Computed values

Task: estimate the r²SCAN with semicore states result for a Ga atom (bonded to 4 O at 1.85 to 1.89 Å) in amorphous InGaZnO4 (quenched structure 7, no defects) (remark: such values missed their lab check; a learned potential made the glass; the sign means little, as η is near 1).
Answer: ⁷¹Ga C_Q -10.8 MHz

Task: estimate the r²SCAN+rVV10 result for a slab model of the monoclinic HfO2 (-101) surface (P21/c, free-standing, 8 cation layers) (-3% in-plane biaxial strain, unpassivated) (remark: not checked against measurements).
Answer: average cation Bader charge in cation layer 1 from the surface (averaged over both surfaces) 2.59 e, average cation Bader charge in cation layer 2 from the surface (averaged over both surfaces) 2.64 e, average cation Bader charge in cation layer 3 from the surface (averaged over both surfaces) 2.64 e and average cation Bader charge in cation layer 4 from the surface (averaged over both surfaces) 2.64 e

Q: What does r²SCAN+rVV10//rev-vdW-DF2 give for the elementary step CH3C(O)CH2O* + * → CH2C(O)CH2O* + H* on Cu(111) (remark: the same calculation in rev-vdW-DF2 missed its lab check)?
A: The activation energy from the adsorbed reactant is 1.14 eV.

Q: What does transition-state theory on rev-vdW-DF2//r²SCAN+rVV10 give for the reaction O-H* + Hf(OtBu)4 → O-Hf(OtBu)3* + tBuOH (first ligand exchange) on OH-terminated α-Al2O3(0001) with a bridging-OH coverage of 15.3 per nm² (1.37 nm² supercell) (remark: r2SCAN+rVV10 missed its lab check on barriers; crowded by its periodic images)?
A: The log10 of the rate coefficient in s⁻¹ for crossing the barrier out of the adsorbed state at 100 °C is 9.6, the log10 of the rate coefficient in s⁻¹ for crossing the barrier out of the adsorbed state at 200 °C is 10.3, the log10 of the rate coefficient in s⁻¹ for crossing the barrier out of the adsorbed state at 300 °C is 10.7 and the log10 of the rate coefficient in s⁻¹ for crossing the barrier out of the adsorbed state at 400 °C is 11.0.

Q: What does r²SCAN+rVV10 give for one CH4 molecule in amorphous SiO2 with one OH group to six Si (modelled as Si36O75H6) (at one cell's lowest site, centred 3.14 Å from the nearest atom of the undisturbed glass, closest contact H to O 2.69 Å, at rest) (remark: the glass is a bond-switching model)?
A: The maximum guest harmonic frequency in the frozen-host approximation is 3140 cm^-1, the 2nd highest harmonic frequency from the guest-only partial Hessian is 3130 cm^-1, the ω_harm of the guest (3rd highest mode, fixed host) is 3120 cm^-1, the harmonic vibrational frequency of the guest's 4th highest mode with the glass atoms frozen is 3010 cm^-1, the harmonic vibrational frequency of the guest's 5th highest mode with the glass atoms frozen is 1540 cm^-1 and the harmonic vibrational frequency of the guest's 6th highest mode with the glass atoms frozen is 1540 cm^-1.

Q: What does optB88-vdW//rev-vdW-DF2 give for Sc(acac)2 adsorbed on Sc/Si-terminated ScSi(010) (axes c < a < b) (acac: acetylacetonate) (remark: the same calculation in rev-vdW-DF2 missed its lab check; the program warned about an electronic state)?
A: The energy of formation from Sc(s), CH4(g), H2O(g) and H2(g) is 0.93 eV.

Task: estimate the HSE06 on r²SCAN geometries result for a Ga atom (neighbours O at 1.82, 1.83, 1.87 and 1.88 Å; nearest metal Ga at 2.97 Å; 4.37 Å from the defect) at an O vacancy (charge +1; the missing O was bonded to 3 Ga; nearest metals Ga at 1.8 Å, Ga at 1.9 Å, Ga at 2.9 Å, Zn at 3.7 Å and Ga at 3.7 Å) in amorphous Ga-Zn mixed oxide with a molar Ga-to-Zn ratio of 5:1 (remark: a learned potential made the glass; this form is never the stable one in HSE06).
Answer: integrated s spin density within the atom's PAW sphere 0.003 electrons, p-projected spin density integrated over the atomic PAW sphere 0.003 electrons and d-projected spin population within the atomic PAW sphere 0.001 electrons

Task: estimate the RPBE//rev-vdW-DF2 result for the TaCl5/Al(CH3)3 process for Ta, TaCl5(g) + 5 Al(CH3)3(g) → Ta(s) + 5 Al(CH3)2Cl(g) + 5 CH3(g) (remark: this method missed its lab check, putting depositions too far uphill).
Answer: ΔE_elec of reaction 6.33 eV, reaction Gibbs energy at 200 °C with all gaseous species at partial pressures of 1 bar 3.11 eV, reaction Gibbs energy at 300 °C with all gaseous species at partial pressures of 1 bar 2.53 eV and reaction Gibbs energy at 400 °C with all gaseous species at partial pressures of 1 bar 1.95 eV

Task: estimate the RPBE result for Ti at the coincidence interface between Ru(0001) and bcc Ta(110) (1 solute per 0.76 nm², 6:5 surface unit cell match, twist angle 19.5°, Ta strain 0.2% and -1.8%) (remark: not checked against measurements; an idealized interface, with no sites tried inside the Ta).
Answer: ΔE_seg for the most stable segregation site, bulk Ru substitutional reference (negative = attractive) -0.21 eV

Q: What does transition-state theory on rev-vdW-DF2//r²SCAN+rVV10 give for the reaction Mo(NMe2)4 → Mo(NMe2)3* + NMe2* (Mo(NMe2)4 = tetrakis(dimethylamido)molybdenum) at a full inhibitor layer of (dimethylamino)trimethylsilane (bound by SiMe3(NMe2) → SiC5H14N* + ½ H2; 2.0 per nm²), less one molecule per cell, on clean (110) facet of W (cell footprint 1.48 nm², gas pressure set to 10 Pa) (remark: not checked against measurements; with estimated vibrations)?
A: The Arrhenius activation energy at 250 °C, relative to the adsorbed state is 0.69 eV, the log10 k_fwd (k_fwd in s⁻¹, adsorbed reactant) at 250 °C is 6.4, the log10 of the reverse rate constant in s⁻¹ at 250 °C is 8.3 and the base-10 logarithm of the per-site forward rate in s⁻¹ at 250 °C, assuming no reverse reaction is 4.1.

Q: What does DFT-HSE06 give for a vacancy of O in rutile TiO2 (space group P42/mnm) (charge +1, spin 1/2, about Cs symmetry, nucleus: Ti with 6 O at 1.99 to 2.05 Å, with the most spin) (remark: hardly checked against measurements for such a metal; the defect's images may have set the spin's place; much of the isotropic part may be the PAW potential's error; its structure isn't quite that of the measured centre; the orbital term is left out, and may be large)?
A: The ⁴⁷Ti isotropic hyperfine coupling constant is 29.2 MHz.

Q: What does HSE06-D3(BJ)//r²SCAN+rVV10 give for the reaction Ge-H* + GeCl4 → Ge-Cl* + GeHCl3 on H/Ge(100)-(2×1) at one H per dimer atom (surface cell area 1.28 nm²) (remark: r2SCAN+rVV10 missed its lab check on barriers)?
A: The energy barrier with respect to the adsorbed state is 1.19 eV and the ETS relative to the separated reactants is 0.66 eV.

Q: What does HSE06-D3(BJ)//r²SCAN+rVV10 give for the etch step *AlF + *N + HF(g) + H2O(g) → *AlF-F + *N-H + H2O(g) (HF splitting its H-F bond over AlF and N, with H2O as the proton's relay) on F/H-terminated AlN(10-10) (one F per surface Al, one H per surface N) (cell area 0.93 nm²) (remark: not checked against measurements; a better way to the gas may need less)?
A: The overall activation energy (maximum energy rise from any state to any later state, desorption included) is 2.75 eV.

Q: What does DFT-HSE06 give for vacancy-compensated Lu-doped HfO2 (monoclinic, P21/c) with 18.8% Lu on cation sites and 4.69% vacancies on O sites (fully relaxed, single Hf26Lu6O61 SQS) (remark: not checked against measurements)?
A: The smallest pseudocubic lattice constant is 5.186 Å, the pseudocubic lattice parameter bpc, with apc ≤ bpc ≤ cpc is 5.192 Å and the longest edge of the pseudocubic cell is 5.330 Å.

Task: estimate the rev-vdW-DF2 result for *SiH3Cl → *SiH3 + *Cl on the Co/Si-terminated CoSi2(110) facet (remark: not checked against measurements).
Answer: ΔE of reaction with adsorbates at infinite separation -0.94 eV

Task: estimate the r²SCAN + spin-orbit coupling + a Boltzmann size-effect model result for niobium tin carbide MAX phase (space group P63/mmc) (orientation-averaged, single crystal, diffuse surface scattering (p = 0)) (remark: not checked against measurements; its bulk resistivity comes from a calculation that missed its lab check).
Answer: 295 K resistivity of a square nanowire, 5 nm × 5 nm cross-section 46.4 micro-ohm cm, 295 K resistivity of a square nanowire, 10 nm × 10 nm cross-section 33.0 micro-ohm cm, 295 K resistivity of a square nanowire, 20 nm × 20 nm cross-section 26.4 micro-ohm cm and 295 K resistivity of a square nanowire, 50 nm × 50 nm cross-section 22.6 micro-ohm cm